Crystal  Symmetry  Case  Functional  Remark  Result
bixbyite Y2O3  -  O_i defect, charge 0, atom: O with 1 O at 1.48 Å and 3 Y at 2.21 to 2.43 Å, part of the defect  r2SCAN ΔSCF  such values missed their lab check  change in oxygen 1s binding energy from its perfect-crystal value 2.72 eV; initial-state O 1s binding-energy shift with respect to the pristine crystal 2.44 eV; final-state term of the O 1s CLS (referenced to the defect-free bulk) 0.28 eV
an isolated pair of neutral C and Ru atoms  -  lowest electronic state found, head-on collision, by centre-of-mass energy  scalar-relativistic PBE0  not checked against measurements  internuclear separation at closest approach for E = 1 eV 1.223 Å; internuclear separation at closest approach for E = 3 eV 1.189 Å; internuclear separation at closest approach for E = 10 eV 1.105 Å; internuclear separation at closest approach for E = 30 eV 0.976 Å; internuclear separation at closest approach for E = 100 eV 0.794 Å; internuclear separation at closest approach for E = 300 eV 0.606 Å
intermediate of the gas-phase ligand exchange TiCl4 + Al(N(CH3)2)3 → Ti(N(CH3)2)Cl3 + Al(N(CH3)2)2Cl  -  spin singlet, original and newly formed bonds coexisting  ωB97X-D3(BJ)  -  Ti–Cl distance (bond broken in the reaction) 2.55 Å; Mayer bond order of the Ti–Cl bond broken in the reaction 0.57; Al–N distance (bond broken in the reaction) 1.99 Å; Mayer bond order of the Al–N bond broken in the reaction 0.53; separation of the titanium and nitrogen atoms between which the reaction forms a bond 2.01 Å; Ti-N Mayer bond order (bond formed by the reaction) 0.79
S–Mn pair (neutral atoms, isolated)  -  lowest-energy state found, with respect to the isolated atoms  scalar-relativistic ωB97M-V  not checked against measurements  potential energy of interaction with the atoms 0.5 Å apart 814.2 eV; potential energy of interaction with the atoms 0.6 Å apart 475.8 eV; potential energy of interaction with the atoms 0.7 Å apart 285.5 eV; potential energy of interaction with the atoms 0.8 Å apart 166.7 eV; potential energy of interaction with the atoms 0.9 Å apart 99.17 eV; potential energy of interaction with the atoms 1 Å apart 61.37 eV
orthorhombic Pca2_1 Hf0.5Zr0.5O2 doped with Si on 6.25% of the cation sites, with uncompensated vacancies on 3.12% of the O sites  -  zero stress, single Hf15Zr15Si2O62 SQS, single domain, axis 1 ∥ long axis, axis 3 ∥ P (fluorite reference)  DFT-LDA  not checked against measurements  piezoelectric stress constant e31 -0.67 C m⁻²; piezoelectric stress constant e32 -1.03 C m⁻²; piezoelectric stress constant e15 0.00 C m⁻²; piezoelectric stress constant e24 0.92 C m⁻²
dipolar dissociation (DD) channel e⁻ + BH3(AsH3) → H⁻ + [BH2(AsH3)]⁺ + e⁻ (gas phase)  -  -  CCSD(T)//ωB97X-D3(BJ)  not checked against measurements  thermodynamic threshold (T = 0 K) 9.80 eV
bare NiSi(010), in the setting Pnma, whose b is the shortest axis  -  surface Ni atom (bonded to 3 Si, and to N of the adsorbate; level with the adsorbate-free surface's top heavy atom) beside intact adsorbed NO, coverage 0.89 per nm²  r2SCAN on r2SCAN+rVV10 geometries  the thin slab distorts; the surface is metastable, as it has a lower form; at best metastable, as a reacted form is lower  Ni Bader charge (ground state) -0.19 e; atoms-in-molecules (AIM) charge on Ni with the core vacancy present and its charge counted 0.12 e
Ta(CH3)2NCl2* dissociation into Ta(CH3)2Cl2* and N* on the N-terminated ε-TaN(10-11) surface  -  -  harmonic transition-state theory on rev-vdW-DF2  this method missed its lab check on barriers; a lower path, on which other bonds change too, may exist; the barrier may be too low, as DFT didn't follow the whole path  log₁₀ of the forward rate constant kf (s⁻¹) at 200 °C -3.1; log₁₀ of the forward rate constant kf (s⁻¹) at 300 °C -0.3; log₁₀ of the forward rate constant kf (s⁻¹) at 400 °C 1.7; log10 of the reverse rate coefficient in s⁻¹ per surface site at 300 °C, for unit coverages of the reacting species 3.4
Ga–Os pair (neutral atoms, isolated)  -  lowest-energy state found, with respect to the isolated atoms  scalar-relativistic MP2  not checked against measurements; lacks spin-orbit coupling, which matters here  potential energy of interaction with the atoms 2.2 Å apart -1.903 eV
InGaZnO4 in a low-density amorphous state at 5.24 g/cm³  -  Zn atom (bonded to 3 O; to 4 O without the defect; 1.80 Å from the defect) at an O vacancy holding one H (charge -1; as H on metal; the missing O was bonded to 2 In and 2 Zn; nearest metals In at 1.7 Å, Zn at 1.8 Å, In at 2.1 Å, Zn at 2.3 Å and Ga at 3.4 Å)  LAK on r2SCAN geometries  such values missed their lab check; a learned potential made the glass; it may ionize in a larger cell; metals trap two of the electrons, and in HSE06 such forms are almost never as stable as charge +1; the sign means little, as η is near 1  ⁶⁷Zn quadrupolar coupling constant C_Q 27.1 MHz
c-In2O3  -  Cu diffusing interstitially, path: the lowest for long-range travel, charge +2  r2SCAN meta-GGA  a rival form or path lies close; the supercell may bias an open shell's anisotropy; not checked against measurements  energy barrier to migration with the cell volume changed hydrostatically by -1.5% 0.385 eV; energy barrier to migration with the cell volume changed hydrostatically by +1.5% 0.230 eV; minimum hopping barrier among orientations at ε_biaxial = -2% in the (001) plane 0.589 eV; minimum hopping barrier among orientations at ε_biaxial = +2% in the (001) plane 0.371 eV; minimum hopping barrier among orientations at ε = -1% under uniaxial stress σ ∥ [110] 0.371 eV; minimum hopping barrier among orientations at ε = +1% under uniaxial stress σ ∥ [110] 0.292 eV
the aqueous cleavage of the Si-N bond of SiF3-N(SiH3)2 (a cluster model of silicon nitride) by OH⁻ with N(CH3)4⁺  -  3 further explicit waters, etchant at 1 mol/L, its parts already together, associative path  ωB97M-V/C-PCM//B3LYP-D4  this method missed its lab check; no saddle was found, so a constrained structure stands in for it  activation free energy ΔG‡ from the isolated reactants to TS1 at 25 °C (H transfer with formation of the Si-O bond) 29.1 kJ/mol
Zn-Ti co-doped wurtzite AlN with 16.7% Zn and 16.7% Ti on the cation sites  -  (0001) film, equibiaxial strain +3%, one SQS realization, cell contents Al32Zn8Ti8N48  r2SCAN+rVV10  -  effective number of nearest neighbors of N 3.9; mean bond length of nitrogen atoms 1.935 Å
α-Al2O3  R-3c, No. 167  O_i-O_i pair, charge +2, spin 1, about C1 symmetry, nucleus: O with 1 O at 1.31 Å and 1 Al at 1.79 Å, part of the defect, 3.4 Å from the atom with the most spin  HSE06 hybrid DFT  -  p contribution to the site's PAW-sphere spin magnetisation 0.453 electrons
Si(100)-(2×1), with one F on each dimer atom  -  etch step (*Si)SiF3 + F2(g) → *SiF + SiF4(g) (F2 breaking the last Si-Si back bond; once the site has reacted with 2 F2), 1.18 nm² cell  ωB97M-V//r2SCAN+rVV10  not checked against measurements  net reaction energy including product desorption, relative to the separated reactants -7.82 eV
wurtzite Al0.75Sc0.25N with 4.17% La on the cation sublattice  -  cell and ions relaxed to zero stress, single Al34Sc12La2N48 SQS cell  r2SCAN+rVV10  -  volume per cation site 23.18 Å³; ratio of lattice constants c/a 1.557; average internal structural parameter u 0.3906
reaction Pt(CO)2(PH3)(g) + e⁻ → Pt(CO)2⁻(g) + PH3(g)  -  -  B2GP-PLYP-D3(BJ)//ωB97X-D3(BJ)  not checked against measurements  thermodynamic threshold (T = 0 K) 0.11 eV
Br⁺ fragment ion production via e⁻ + GaBr3(C2H4) → GaBr2(C2H4) + Br⁺ + 2e⁻ in the gas phase  -  -  r2SCAN-D4//ωB97X-D3(BJ)  not checked against measurements  thermodynamic threshold (T = 0 K) 15.20 eV
gas-phase dissociation TiCl3(NHMe)⁺ → TiCl2(NHMe) + Cl⁺  -  -  ωB97M-V//ωB97X-D3(BJ)  not checked against measurements; the ion is at best metastable  energy of dissociation at 0 K 7.70 eV
amorphous mixed oxide of indium, gallium and zinc in the atomic proportions 2:1:1  -  O atom (bonded to 1 Ga and 2 Zn; to 1 In, 1 Ga and 2 Zn without the defect; 3.62 Å from the defect) at an O vacancy holding one H (charge +1; as H on metal; the missing O was bonded to 2 In and 1 Ga; nearest metals In at 2.1 Å, In at 2.4 Å, Zn at 2.6 Å, Ga at 2.7 Å and Zn at 3.1 Å)  LAK on r2SCAN geometries  such values missed their lab check; a learned potential made the glass  ¹⁷O NMR quadrupolar coupling parameter C_Q -3.67 MHz
gas-phase dissociative ionization e⁻ + InMe2(CF3) → InMe(CF3) + CH3⁺ + 2 e⁻  -  -  PBE0-D3(BJ)//ωB97X-D3(BJ)  not checked against measurements  thermodynamic threshold (T = 0 K) 12.60 eV
gas-phase reaction AlCl(NH2)2 → AlCl(NH2) + NH2  -  -  PBE0-D3(BJ)  -  d(Al-N) to the leaving ligand in the reactant 1.757 Å; overall Wiberg-Mayer bond order between the leaving ligand and the rest of the complex 0.90; relaxed force constant of the dissociating bond 410 N/m; sum of Bader atomic charges over the leaving ligand in the reactant -0.80 e; non-ZPE-corrected dissociation energy to fragments in their unrelaxed geometries 446 kJ/mol
Mo (110), bare  -  reaction MoO2Cl2 → MoO2Cl* + Cl* at a full inhibitor layer of HCOOH (bound by HCOOH → CHO2* + ½ H2; 7.2 per nm²), less one molecule per cell,, supercell area 1.54 nm², p_gas = 10 Pa  transition-state theory on rev-vdW-DF2//r2SCAN+rVV10  not checked against measurements; the product can fall back, so it assumes a further step that takes 1 s; with estimated vibrations  log10 of net reaction events per site per second at 250 °C, disregarding competing reactions -6.8; log10 of net reaction events per site per second at 400 °C, disregarding competing reactions -7.4; log10 of net reaction events per site per second at 550 °C, disregarding competing reactions -8.6
Cu2Al3  P-3m1, No. 164  -  r2SCAN + SOC  not checked against measurements  ballistic-limit conductance per cross-sectional area, current crossing the (0001) plane 0.540 ×10¹⁵ S/m²; ballistic-limit conductance per cross-sectional area, current crossing the (10-10) plane 0.561 ×10¹⁵ S/m²; ballistic-limit conductance per cross-sectional area, current crossing the (11-20) plane 0.554 ×10¹⁵ S/m²; ballistic-limit conductance per cross-sectional area, current crossing the (10-11) plane 0.554 ×10¹⁵ S/m²; average Sharvin conductance per unit area over all plane orientations 0.537 ×10¹⁵ S/m²
C2H6 adsorbate on Ru(10-15)  -  -  r2SCAN+rVV10//rev-vdW-DF2  the same calculation in rev-vdW-DF2 missed its lab check  adsorption energy (negative values indicate binding) -0.65 eV; formation energy relative to CH4(g) and H2(g) 0.15 eV
isolated Ir adatom on W(110) under 1.5% biaxial tensile strain  -  -  transition-state theory on r2SCAN+rVV10  not checked against measurements  hopping rate per path in the easiest direction at 25 °C 0.00071 s⁻¹; hopping rate per path in the easiest direction at 100 °C 0.76 s⁻¹; hopping rate per path in the easiest direction at 250 °C 2200 s⁻¹; hopping rate per path in the easiest direction at 400 °C 180000 s⁻¹
Cl2 adsorbed on amorphous SiO2 with 4.1 Si-CH3 per nm²  -  coverage 0.69 per nm², reacted: split into CH3Cl (with CH3 from the surface, unbound) and Cl (on Si), 1 Cl-Cl bond opened  ωB97M-V//r2SCAN+rVV10  not checked against measurements; one small patch, and a learned potential made the glass; other products may be lower  reactive adsorption energy relative to the gas-phase molecule (negative = exothermic) -3.60 eV
first transition state in the aqueous cleavage of the Si-Si bond of SiH2(SiH3)-SiH3 (a cluster model of silicon) by NH2O⁻  -  3 further explicit waters, etchant at 1 mol/L, associative path; at this point: Si-O forms  ωB97M-V/SMD//B3LYP-D4  -  Wiberg bond index (WBI) for the Si-Si bond to the departing group 0.99; net atomic charge of the silicon centre from intrinsic atomic orbitals 0.26 e; IAO atomic charge on the departing Si atom 0.38 e; Wiberg bond index of the forming Si–O bond 0.13
B-Ta2O5  -  W_Ta defect  DD-RSH-CAM  a charge may not be stable  minimum stable charge q_min -3 e
trivalent silicon defect (neighbors: 2 Ge + 1 O) near the interface of Si-lattice-matched strained Si0.75Ge0.25(001) with a HfO2-on-SiO2 dielectric  -  0.4 Å into the Si0.75Ge0.25 from interface 4, the lower (001) face of Si0.75Ge0.25 against SiO2, total charge 0, reaction: Si-H → H in one of that atom's back bonds  HISS  one path at one site in one model; the same calculation in HSE06 missed its lab check  activation barrier in the forward direction 2.22 eV; reverse barrier 0.20 eV; ΔE_rxn 2.02 eV
beta-Si3N4  P63/m, No. 176  P_N defect, 6h site, CN = 3 (Si), d_avg = 1.74 Å  r2SCAN meta-GGA  this charge state isn't settled  net atomic charge of P from Bader analysis, defect charge state -4 -1.76 e
single K atom on free-standing ML h-BN with an B-rich 5-7 tilt grain boundary (B-B bonds, misorientation 21.8°)  -  transition-state structure for through-plane migration across the sheet  r2SCAN+rVV10  -  deformation energy, E_def, of the 2D sheet 8.94 eV